Simulation summary

orthorhombic CoPd4NiSn2 [Amm2, #38] was studied in OFR2, where its mean density of states in a window of roughly ±0.2 eV centred on E_F equals 0.612 states/eV per atom, its spin polarization P close to the Fermi level equals -30.92 % and its maximum atom-resolved spin moment equals 1.558 Bohr magnetons.
Within GFN1-xTB (tight binding), trigonal Sn9Si2C [P3m1, #156] is found to have an atomic volume of 28 Å³ per atom.